Calculations on amorphous Hf0.9Zr0.1O2 on 4H-SiC with r2SCAN with hybrid band edges (remark: a learned potential made the glass) yield a hole barrier of 2.053 eV.
Calculations on Y(0001) on B-ended HfB2(0001) (aluminium diboride structure) with r2SCAN+rVV10 yield a work of separation of 5.31 J/m², a work of adhesion (at most twice the metal's surface energy) of 2.42 J/m², a contact angle of 0 degrees and a spacing of 1.90 Å.
With HSE06 + SOC, we obtain for the AlAs–Mg0.8125Zn0.1875S heterointerface on a (110) Ge substrate (remark: this method failed a lab check: barrier for electrons) an electron barrier from the first layer into the second of 0.122 eV.
With r2SCAN+rVV10, we obtain for a NbPd3(101) (I4/mmm)/BaTi2O5(10-1) (C2) stack a shortest distance across of 1.94 Å and an interface dipole of 0.92 eV.
With r2SCAN, we obtain for the ZrO2–crystalline ZrN interface, with 2 O/nm² at the interface (remark: a learned potential made the glass) a work function of the parted electrode of 4.649 eV and a unrelaxed work of separation of 4.113 J/m².
Calculations on a BaF2(110) (Fm-3m)/TiAl(001) (P4/mmm) stack with r2SCAN+rVV10 (remark: this method missed its lab check) yield an electronic permittivity of the film along the normal of 2.34.
With HSE06 + SOC, we obtain for the Zn0.875Mg0.125S0.4375Se0.5625–Ge heterointerface on a (110) GaAs substrate (remark: this method failed a lab check: barrier for electrons) an electron barrier from the first layer into the second of -0.075 eV.
With r2SCAN, we obtain for a ZrBi/AlN(10-10) stack an interface energy of 1.75 J/m².
With r2SCAN+rVV10, we obtain for Pm-3m ZrRu(110) on Fm-3m CeO2(110) a shortest distance across of 2.13 Å and an interface dipole of 1.07 eV.
With r2SCAN with HSE06's opening, we obtain for amorphous SiO2/predominantly crystalline HfO2 with an oxide layer of 75% rubidium and 25% tantalum (remark: a learned potential made the glass) a theoretical slab gap of 4.171 eV.
With r2SCAN, we obtain for the ZrO2–crystalline Nb interface, with 2 O/nm² at the interface (remark: a learned potential made the glass; this method failed its lab check) an effective work function of 3.578 eV.
With r2SCAN+rVV10 with HSE06 band edges, we obtain for an YF3(010) (Pnma)/Zn2SnO4(100) (Imma) [spinel (110)] junction a valence offset (film less substrate) of -3.22 eV and a conduction offset (film less substrate) of 4.28 eV.